Computed values

[r²SCAN+D3(BJ)] KAlTe2 (No. 15): enthalpy of formation = -0.93 eV/atom
[DFT (LDA)] NiGeF6 (No. 148) (remark: doubtful: it includes the strain energy of another functional's geometry): enthalpy of formation = -2.27 eV/atom